r²SCAN run on RbAuSe (Cmcm), biaxial ε∥ = +0.8%, (100) plane finished: effective mass of electrons = 0.39 m₀
GGA-PBE run on ScBiAl2O6 (R3) finished: effective mass of electrons = 0.64 m₀
LAK run on PbAl2SnO6 (I-42m) finished: effective mass of electrons = 0.68 m₀
LDA (VWN) run on cubic perovskite YAlO3 (Pm-3m), under an applied pressure of 5 GPa finished: effective mass of electrons = 0.44 m₀
LDA run on Sn2SiS4 (P21/c), +4.5% uniaxial strain along [010], other dimensions held finished: effective mass of electrons = 0.86 m₀
WC run on Li8PbO6 (R-3), -1.6% strain applied along the [0001] axis finished: effective mass of electrons = 0.66 m₀
GFN1-xTB (tight binding) run on GeC5 (P3m1), biaxial ε∥ = -1.2%, (0001) plane finished: effective mass of electrons = 0.79 m₀
RPBE run on Sn2ZrTiO6 (Amm2) finished: effective mass of electrons = 0.34 m₀
GGA-PBEsol run on TiCoBi (F-43m) finished: effective mass of electrons = 2.04 m₀
PBE+D3(BJ) run on Ga4TeSe3 (P3m1), under +2.25% shear between [1-100] and [0001] finished: effective mass of electrons = 0.09 m₀
WC run on LaLuAl2O6 (I-42m) finished: effective mass of electrons = 0.75 m₀
LDA run on SrPbTi2O6 (Pmm2), under +4.5% shear between [001] and [100] (remark: doubtful) finished: effective mass of electrons = 0.72 m₀
GLLB-SC run on 10H-SiC (P3m1), under an applied pressure of 10 GPa finished: effective mass of electrons = 0.47 m₀ [observed: SiC (phase not stated) at ambient pressure: electron mass = 0.6 m_e (mean value)]
r²SCAN run on Lu2InGaO6 (R3) finished: effective mass of electrons = 0.32 m₀
mBJ run on LiAgCl2 (P4/mmm) finished: effective mass of electrons = 0.41 m₀
optB88-vdW run on YAlGa2N4 (I-4), +0.8% strain applied along the [001] axis finished: effective mass of electrons = 0.26 m₀